P substituting for Co at the coincidence interface of Si-terminated CoSi2(111) with β-Si3N4(0001), area per solute 0.49 nm², supercell with 4:1 surface cells, rotation angle 0°, in-plane strains in Si3N4 of -1.2% and -1.2% | r2SCAN (remark: not checked against measurements; an idealized interface, with no sites tried inside the Si3N4; the fracture surfaces are metastable) | free-surface segregation energy from a substitutional site in bulk CoSi2 (negative if bound) (solute on the CoSi2 fracture surface): -1.14 eV
Ti on an interfacial Si site (coincidence interface, Si-terminated CoSi2(111) / Ta-terminated WC-type TaN(0001)), area per solute 0.86 nm², supercell with 7:12 surface cells, rotation angle 10.9°, in-plane strains in TaN of -2.2% and -2.2% | r2SCAN (remark: not checked against measurements; an idealized interface, with no sites tried inside the TaN; the conductor would break within itself first) | free-surface segregation energy from a substitutional site in bulk CoSi2 (negative if bound) (solute on the TaN fracture surface): 2.00 eV
C (Si site) at the Si-term. CoSi2(111)/Si-term. 3C-SiC(111) coincidence interface, area per solute 1.10 nm², supercell with 9:13 surface cells, rotation angle 13.9°, in-plane strains in SiC of 1.5% and 1.5% | r2SCAN (remark: not checked against measurements; an idealized interface, with no sites tried inside the SiC; includes a transfer of charge that parted faces wouldn't have) | free-surface segregation energy from a substitutional site in bulk CoSi2 (negative if bound) (solute on the SiC fracture surface): -1.00 eV
S substituting for Co at the coincidence interface of Si-terminated CoSi2(111) with bcc Ta(110), one impurity atom per 1.22 nm², near-coincidence match of 5:8 surface cells, in-plane rotation 24.7°, misfit accommodated by straining the tantalum 0.5% and -1.5% | r2SCAN (remark: not checked against measurements; an idealized interface, with no sites tried inside the Ta; the conductor would break within itself first) | free-surface segregation energy from a substitutional site in bulk CoSi2 (negative if bound) (solute on the Ta fracture surface): -4.24 eV